Relaxed structures from a DFT study of these cases:
- the reaction La(acnac)2* + Cl* + Hacnac(g) → La(acnac)3* + HCl(g) (acnac = 4-iminopent-2-en-2-olate) at a top La atom (originally bonded to 8 Cl) on LaCl3(10-10)
- the reaction La(acnac)3* → La vacancy + La(acnac)3(g) (acnac = 4-iminopent-2-en-2-olate) at a top La atom (originally bonded to 8 Cl) on LaCl3(10-10)
- the reaction La* + 3 Cl* → La vacancy + LaCl3(g) at a top La atom (originally bonded to 8 Cl) on LaCl3(10-10)
- the reaction La* + 3 Cl* + 3 Hacnac(g) → La vacancy + La(acnac)3(g) + 3 HCl(g) (acnac = 4-iminopent-2-en-2-olate) at a top La atom (originally bonded to 8 Cl) on LaCl3(10-10)
- the etch reaction LaCl3(s) + 3 Hacnac(g) → La(acnac)3(g) + 3 HCl(g) (acnac = 4-iminopent-2-en-2-olate) of bulk LaCl3 (P63/m)
- a top La atom (originally bonded to 8 Cl) carrying 2 acnac (the surface has 2 Cl fewer; acnac = 4-iminopent-2-en-2-olate) on LaCl3(10-10)
- a top La atom (originally bonded to 8 Cl) carrying 3 acnac (the surface has 3 Cl fewer; acnac = 4-iminopent-2-en-2-olate) on LaCl3(10-10)

They can include metastable forms and reference structures, such as a clean host or a free molecule. Learned potentials proposed many of the starting structures, and made any amorphous part.

A slab (C15Cl69H24La24N3O3), relaxed in r2SCAN+rVV10 with the first 24 atoms held:
138
Lattice="14.9225 0 0 7.4612 13.1115 0 0 0 32.5" pbc="T T F"
Cl 4.605 1.092 6.001
Cl 12.065 1.092 6
Cl 4.604 5.463 6
Cl 12.065 5.463 6
Cl 12.065 9.834 6
Cl 19.526 9.833 6.001
Cl 1.692 1.092 7.381
Cl 9.152 1.092 7.381
Cl 9.153 5.463 7.381
Cl 16.614 5.463 7.381
Cl 9.153 9.833 7.381
Cl 16.614 9.833 7.381
La 3.735 3.277 7.649
La 11.196 3.277 7.649
La 11.196 7.648 7.649
La 18.657 7.647 7.649
La 11.196 12.018 7.649
La 18.657 12.018 7.649
Cl 6.613 3.278 7.957
Cl 14.074 3.277 7.956
Cl 6.613 7.648 7.957
Cl 14.074 7.648 7.956
Cl 14.074 12.018 7.957
Cl 21.535 12.018 7.956
Cl 4.497 1.09 9.49
Cl 11.954 1.096 9.48
Cl 4.499 5.461 9.486
Cl 11.957 5.466 9.48
Cl 11.967 9.832 9.492
Cl 19.421 9.831 9.487
La 14.881 1.089 9.742
La 7.437 1.094 9.777
La 7.435 5.461 9.782
La 14.885 5.475 9.753
La 7.422 9.827 9.778
La 14.892 9.83 9.788
Cl 1.928 3.285 9.964
Cl 9.404 3.278 9.964
Cl 9.398 7.652 9.97
Cl 16.855 7.652 9.962
Cl 9.384 12.008 9.958
Cl 16.864 12.012 9.973
Cl 6.309 3.275 11.393
Cl 13.74 3.291 11.362
Cl 6.301 7.638 11.395
Cl 13.741 7.615 11.422
Cl 13.786 12.021 11.392
Cl 21.164 12.046 11.396
Cl 1.191 1.066 12.39
Cl 16.118 5.507 12.445
Cl 8.682 1.109 12.479
Cl 8.673 5.449 12.48
Cl 8.613 9.846 12.468
Cl 16.121 9.794 12.494
Cl 5.593 1.08 13.867
La 15.083 3.288 13.932
Cl 5.57 5.457 13.887
Cl 13.02 9.85 13.854
Cl 20.434 9.805 13.924
Cl 13.045 1.272 14.068
La 7.551 3.282 14.103
Cl 13.018 5.327 14.081
La 7.516 7.642 14.113
La 7.428 12.037 14.062
La 15.042 12.005 14.087
La 14.923 7.635 14.153
Cl 3.057 3.285 14.289
Cl 10.411 12.032 14.309
Cl 10.423 7.618 14.423
Cl 17.831 7.596 14.438
Cl 17.914 12.076 14.44
Cl 10.447 3.239 14.535
Cl 0.944 1.155 15.74
Cl 15.723 5.305 15.922
Cl 8.331 5.449 15.922
Cl 15.767 9.837 15.95
Cl 8.256 9.895 15.87
Cl 8.274 1.076 15.967
La 3.783 1.081 16.131
La 11.141 9.848 16.12
La 3.719 5.442 16.188
La 18.677 9.867 16.332
La 11.135 1.135 16.479
Cl 5.793 3.272 16.495
La 11.228 5.314 16.482
Cl 5.771 7.561 16.512
Cl 13.196 7.741 16.496
Cl 13.214 12 16.45
Cl 20.711 12.089 16.475
O 12.778 3.321 17.078
O 17.802 11.815 17.522
H 14.007 1.124 17.615
O 10.159 3.138 17.673
Cl 10.289 12.093 17.818
Cl 2.885 3.202 17.863
Cl 17.673 7.413 17.902
Cl 10.12 7.916 17.872
C 13.619 3.212 18.066
H 15.235 12.12 18.214
C 14.288 1.895 18.324
H 15.371 2.018 18.279
H 7.926 4.31 18.542
N 19.688 9.917 18.588
N 12.12 5.703 18.689
C 17.246 11.635 18.692
H 8.706 0.362 18.823
H 9.254 5.424 18.803
H 5.647 9.441 18.76
N 11.507 0.9 18.894
C 9.781 3.335 18.902
C 13.977 4.22 18.947
H 11.777 6.599 19.024
C 15.99 12.403 18.951
H 12.088 0.091 19.105
C 8.831 4.471 19.133
C 13.293 5.415 19.21
H 14.045 1.557 19.333
H 14.573 7.064 19.533
H 14.836 4.007 19.57
C 18.995 10.113 19.671
C 17.75 10.812 19.679
C 11.057 1.465 19.982
C 10.185 2.58 19.986
H 15.6 12.226 19.952
C 13.946 6.4 20.137
H 8.569 4.57 20.184
H 17.192 10.778 20.605
H 13.206 7.011 20.656
H 14.593 5.91 20.863
H 5.576 9.234 20.939
H 9.817 2.894 20.954
C 19.463 9.569 20.99
H 12.044 0.013 21.234
C 11.452 0.923 21.328
H 18.837 8.711 21.251
H 19.355 10.304 21.789
H 10.566 0.707 21.927
H 12.034 1.671 21.872

A slab (C15Cl69H24La24N3O3), relaxed in r2SCAN+rVV10 with the first 24 atoms held:
138
Lattice="14.9225 0 0 7.4612 13.1115 0 0 0 32.5" pbc="T T F"
Cl 4.605 1.092 6.001
Cl 12.065 1.092 6
Cl 4.604 5.463 6
Cl 12.065 5.463 6
Cl 12.065 9.834 6
Cl 19.526 9.833 6.001
Cl 1.692 1.092 7.381
Cl 9.152 1.092 7.381
Cl 9.153 5.463 7.381
Cl 16.614 5.463 7.381
Cl 9.153 9.833 7.381
Cl 16.614 9.833 7.381
La 3.735 3.277 7.649
La 11.196 3.277 7.649
La 11.196 7.648 7.649
La 18.657 7.647 7.649
La 11.196 12.018 7.649
La 18.657 12.018 7.649
Cl 6.613 3.278 7.957
Cl 14.074 3.277 7.956
Cl 6.613 7.648 7.957
Cl 14.074 7.648 7.956
Cl 14.074 12.018 7.957
Cl 21.535 12.018 7.956
Cl 4.499 1.09 9.491
Cl 11.952 1.098 9.478
Cl 4.5 5.461 9.485
Cl 11.957 5.466 9.48
Cl 11.967 9.831 9.491
Cl 19.421 9.83 9.488
La 14.879 1.088 9.742
La 7.438 1.093 9.774
La 7.437 5.464 9.781
La 14.885 5.474 9.753
La 7.419 9.829 9.781
La 14.893 9.826 9.788
Cl 1.928 3.286 9.965
Cl 9.402 3.282 9.964
Cl 16.856 7.65 9.959
Cl 9.398 7.652 9.973
Cl 9.382 12.007 9.957
Cl 16.864 12.01 9.972
Cl 6.305 3.281 11.389
Cl 13.739 3.29 11.363
Cl 6.301 7.635 11.397
Cl 13.744 7.612 11.424
Cl 13.787 12.015 11.388
Cl 21.154 12.055 11.398
Cl 1.193 1.06 12.387
Cl 16.124 5.513 12.444
Cl 8.689 1.115 12.469
Cl 8.676 5.45 12.498
Cl 16.127 9.781 12.492
Cl 8.6 9.851 12.469
Cl 5.583 1.076 13.846
La 15.102 3.282 13.919
Cl 5.579 5.463 13.901
Cl 13.023 9.833 13.862
Cl 20.423 9.801 13.922
Cl 13.052 1.313 14.138
La 7.542 3.276 14.082
Cl 13.021 5.327 14.087
La 7.505 7.657 14.12
La 7.403 12.046 14.074
La 15.048 11.992 14.076
La 14.93 7.629 14.161
Cl 3.074 3.299 14.293
Cl 10.414 12.028 14.303
Cl 10.423 7.636 14.422
Cl 17.829 7.593 14.45
Cl 17.911 12.077 14.462
Cl 10.406 3.246 14.65
Cl 0.984 1.149 15.731
Cl 8.229 1.03 15.92
Cl 15.716 5.289 15.933
Cl 8.257 9.903 15.863
Cl 8.328 5.474 15.975
Cl 15.764 9.834 15.957
La 3.804 1.079 16.125
La 11.138 9.877 16.122
La 3.717 5.451 16.203
La 18.674 9.893 16.356
Cl 5.816 3.276 16.498
La 11.238 5.436 16.478
Cl 5.766 7.575 16.519
Cl 13.193 7.739 16.528
Cl 13.218 11.99 16.452
Cl 20.727 12.067 16.479
La 11.08 1.109 16.632
O 12.543 3.416 17.174
H 8.926 3.355 17.266
H 13.943 1.309 17.356
O 17.81 11.852 17.562
N 9.706 2.974 17.796
Cl 10.297 12.101 17.82
Cl 2.898 3.197 17.864
Cl 17.67 7.421 17.909
Cl 10.085 7.952 17.869
C 13.457 3.278 18.095
C 14.163 1.965 18.193
H 15.242 2.12 18.225
H 15.283 12.223 18.316
N 19.685 9.928 18.605
H 7.676 4.287 18.826
N 11.98 5.738 18.768
H 5.657 9.468 18.754
C 17.297 11.715 18.762
H 8.79 0.463 18.88
O 11.412 1.084 18.895
C 13.826 4.24 19.015
C 16.058 12.508 19.032
H 13.876 1.447 19.108
C 9.602 3.36 19.056
H 8.98 5.403 19.212
H 11.609 6.603 19.152
C 13.118 5.41 19.337
C 8.582 4.404 19.423
H 14.698 4.011 19.614
C 19.073 10.219 19.713
C 17.832 10.926 19.753
H 14.437 6.969 19.885
C 11.223 1.733 19.988
H 15.688 12.358 20.044
C 10.402 2.841 20.097
C 13.712 6.313 20.378
H 8.329 4.366 20.481
H 17.321 10.94 20.707
H 12.951 6.937 20.846
H 5.697 9.335 20.926
H 12.985 1.148 21.042
C 19.642 9.802 21.039
H 10.287 3.283 21.077
H 14.248 5.752 21.143
C 11.905 1.171 21.2
H 11.582 0.135 21.329
H 18.965 9.084 21.509
H 19.726 10.655 21.714
H 11.687 1.74 22.102

A slab (C15Cl69H24La24N3O3), relaxed in r2SCAN+rVV10 with the first 24 atoms held:
138
Lattice="14.9225 0 0 7.4612 13.1115 0 0 0 32.5" pbc="T T F"
Cl 4.605 1.092 6.001
Cl 12.065 1.092 6
Cl 4.604 5.463 6
Cl 12.065 5.463 6
Cl 12.065 9.834 6
Cl 19.526 9.833 6.001
Cl 1.692 1.092 7.381
Cl 9.152 1.092 7.381
Cl 9.153 5.463 7.381
Cl 16.614 5.463 7.381
Cl 9.153 9.833 7.381
Cl 16.614 9.833 7.381
La 3.735 3.277 7.649
La 11.196 3.277 7.649
La 11.196 7.648 7.649
La 18.657 7.647 7.649
La 11.196 12.018 7.649
La 18.657 12.018 7.649
Cl 6.613 3.278 7.957
Cl 14.074 3.277 7.956
Cl 6.613 7.648 7.957
Cl 14.074 7.648 7.956
Cl 14.074 12.018 7.957
Cl 21.535 12.018 7.956
Cl 4.499 1.09 9.492
Cl 11.952 1.098 9.478
Cl 4.5 5.461 9.485
Cl 11.957 5.466 9.48
Cl 11.967 9.831 9.492
Cl 19.421 9.83 9.488
La 14.879 1.088 9.742
La 7.437 1.093 9.774
La 7.437 5.464 9.781
La 14.885 5.474 9.753
La 7.419 9.828 9.781
La 14.893 9.826 9.788
Cl 1.928 3.285 9.965
Cl 9.403 3.283 9.964
Cl 16.856 7.65 9.959
Cl 9.398 7.652 9.974
Cl 9.382 12.007 9.957
Cl 16.864 12.01 9.973
Cl 6.306 3.281 11.389
Cl 13.738 3.29 11.362
Cl 6.301 7.633 11.397
Cl 13.744 7.612 11.424
Cl 13.788 12.015 11.388
Cl 21.154 12.055 11.398
Cl 1.192 1.059 12.387
Cl 16.123 5.512 12.443
Cl 8.69 1.116 12.469
Cl 8.677 5.45 12.499
Cl 16.127 9.78 12.491
Cl 8.599 9.851 12.469
Cl 5.582 1.075 13.846
La 15.101 3.281 13.917
Cl 5.579 5.462 13.901
Cl 13.022 9.833 13.862
Cl 20.422 9.8 13.922
Cl 13.05 1.313 14.139
La 7.543 3.275 14.082
Cl 13.02 5.328 14.086
La 7.504 7.657 14.12
La 7.401 12.045 14.075
La 15.049 11.992 14.075
La 14.931 7.629 14.16
Cl 3.074 3.298 14.292
Cl 10.412 12.028 14.302
Cl 10.423 7.636 14.421
Cl 17.828 7.592 14.45
Cl 17.909 12.076 14.463
Cl 10.405 3.247 14.658
Cl 0.982 1.149 15.73
Cl 8.227 1.028 15.917
Cl 15.716 5.288 15.93
Cl 8.255 9.902 15.863
Cl 8.329 5.473 15.978
Cl 15.764 9.833 15.956
La 3.803 1.078 16.125
La 11.137 9.878 16.121
La 3.717 5.448 16.202
La 18.673 9.892 16.356
Cl 5.816 3.276 16.499
La 11.239 5.442 16.477
Cl 5.766 7.574 16.519
Cl 13.195 7.74 16.529
Cl 13.216 11.99 16.453
Cl 20.726 12.065 16.48
La 11.079 1.105 16.637
O 12.536 3.414 17.175
H 8.922 3.347 17.276
H 13.939 1.308 17.358
O 17.807 11.849 17.562
N 9.698 2.958 17.808
Cl 10.294 12.1 17.819
Cl 2.897 3.193 17.863
Cl 17.669 7.413 17.91
Cl 10.087 7.954 17.869
C 13.456 3.28 18.091
C 14.159 1.966 18.193
H 15.238 2.119 18.226
H 15.277 12.236 18.304
N 19.675 9.921 18.608
H 7.712 4.347 18.786
N 11.978 5.738 18.767
H 5.639 9.451 18.764
C 17.284 11.706 18.756
H 8.793 0.462 18.883
O 11.413 1.074 18.898
C 13.832 4.248 19.003
C 16.051 12.508 19.026
H 13.87 1.451 19.109
C 9.596 3.343 19.067
H 11.61 6.604 19.149
H 9.027 5.388 19.325
C 13.124 5.417 19.325
C 8.584 4.393 19.44
H 14.71 4.023 19.594
C 19.039 10.185 19.709
C 17.803 10.9 19.743
H 14.386 7.036 19.83
C 11.22 1.716 19.994
H 15.675 12.354 20.035
C 10.394 2.819 20.108
C 13.726 6.333 20.35
H 8.266 4.292 20.477
H 17.281 10.906 20.691
H 12.959 6.91 20.868
H 5.672 9.35 20.944
C 19.57 9.711 21.032
H 12.999 1.244 21.074
H 10.276 3.257 21.09
H 14.331 5.792 21.077
C 11.916 1.161 21.201
H 11.688 0.095 21.276
H 18.944 8.886 21.385
H 19.526 10.498 21.785
H 11.629 1.67 22.118

A slab (C15Cl69H24La24N3O3), relaxed in r2SCAN+rVV10 with the first 24 atoms held:
138
Lattice="14.9225 0 0 7.4612 13.1115 0 0 0 32.5" pbc="T T F"
Cl 4.605 1.092 6.001
Cl 12.065 1.092 6
Cl 4.604 5.463 6
Cl 12.065 5.463 6
Cl 12.065 9.834 6
Cl 19.526 9.833 6.001
Cl 1.692 1.092 7.381
Cl 9.152 1.092 7.381
Cl 9.153 5.463 7.381
Cl 16.614 5.463 7.381
Cl 9.153 9.833 7.381
Cl 16.614 9.833 7.381
La 3.735 3.277 7.649
La 11.196 3.277 7.649
La 11.196 7.648 7.649
La 18.657 7.647 7.649
La 11.196 12.018 7.649
La 18.657 12.018 7.649
Cl 6.613 3.278 7.957
Cl 14.074 3.277 7.956
Cl 6.613 7.648 7.957
Cl 14.074 7.648 7.956
Cl 14.074 12.018 7.957
Cl 21.535 12.018 7.956
Cl 4.5 1.089 9.489
Cl 11.953 1.095 9.476
Cl 4.499 5.459 9.485
Cl 11.957 5.466 9.48
Cl 11.965 9.834 9.491
Cl 19.421 9.832 9.487
La 14.88 1.086 9.746
La 7.438 1.094 9.782
La 7.435 5.458 9.779
La 14.886 5.471 9.751
La 7.42 9.833 9.78
La 14.891 9.833 9.784
Cl 1.928 3.277 9.965
Cl 9.405 3.28 9.967
Cl 9.395 7.653 9.976
Cl 16.854 7.652 9.961
Cl 9.384 12.013 9.963
Cl 16.864 12.013 9.974
Cl 13.736 3.278 11.349
Cl 6.307 3.272 11.392
Cl 6.289 7.636 11.382
Cl 13.738 7.622 11.411
Cl 13.781 12.023 11.394
Cl 21.159 12.056 11.399
Cl 1.182 1.062 12.423
Cl 16.119 5.491 12.433
Cl 8.677 1.115 12.488
Cl 8.664 5.447 12.497
Cl 16.112 9.799 12.486
Cl 8.596 9.864 12.472
Cl 5.552 1.079 13.885
La 15.055 3.267 13.928
Cl 5.543 5.444 13.87
Cl 20.419 9.8 13.903
Cl 13.002 9.852 13.873
Cl 13.013 5.329 14.011
Cl 13.012 1.29 14.094
La 7.522 3.271 14.111
La 14.928 7.631 14.121
La 7.476 7.66 14.085
La 15.029 12.006 14.094
La 7.391 12.052 14.095
Cl 3.027 3.267 14.312
Cl 17.83 7.595 14.423
Cl 10.413 7.678 14.398
Cl 10.361 12.072 14.352
Cl 17.899 12.045 14.477
Cl 10.345 3.255 14.725
Cl 8.231 1.03 15.939
Cl 0.841 1.207 15.889
Cl 15.719 5.331 15.884
Cl 8.268 5.526 15.936
Cl 15.751 9.811 15.935
Cl 8.273 9.857 15.885
La 11.154 9.903 16.15
La 3.724 1.103 16.164
La 3.719 5.448 16.182
La 11.145 5.549 16.361
La 18.683 9.848 16.352
Cl 20.744 12.013 16.45
Cl 5.79 3.275 16.516
Cl 5.756 7.563 16.489
Cl 13.217 7.69 16.505
Cl 13.186 12.018 16.472
La 11.14 0.981 16.667
O 12.206 3.455 17.099
H 14.863 3.622 17.618
O 17.8 11.757 17.588
Cl 2.88 3.245 17.886
Cl 17.692 7.41 17.902
Cl 10.267 12.098 17.857
Cl 10.316 7.98 17.974
H 8.84 2.255 18.232
C 12.823 3.771 18.211
H 14.182 2.15 18.286
C 14.202 3.235 18.394
N 10.019 4.842 18.416
H 15.173 11.256 18.378
N 9.705 1.813 18.533
N 19.816 9.913 18.557
H 15.714 12.91 18.568
O 12.22 0.808 18.681
H 9.08 5.109 18.696
H 5.835 9.554 18.69
C 17.246 11.426 18.734
C 15.844 11.901 18.953
C 12.267 4.576 19.195
H 14.624 3.5 19.362
C 10.888 4.915 19.38
C 19.167 10.094 19.665
C 17.85 10.649 19.695
C 9.776 1.778 19.842
C 12.041 0.803 19.95
H 12.915 4.801 20.032
H 15.555 11.852 20.002
H 8.084 3.081 20.13
H 20.924 12.404 20.394
H 14.067 0.92 20.594
C 10.88 1.253 20.554
C 8.606 2.275 20.65
H 17.297 10.515 20.616
C 13.193 0.286 20.759
H 7.891 1.457 20.781
C 10.506 5.387 20.751
H 9.431 5.541 20.834
H 11.007 6.338 20.95
H 5.884 9.436 20.898
C 19.745 9.668 20.984
H 19.222 8.768 21.319
H 10.835 4.676 21.51
H 10.82 1.227 21.634
H 8.904 2.617 21.64
H 19.599 10.433 21.748
H 12.973 0.245 21.824
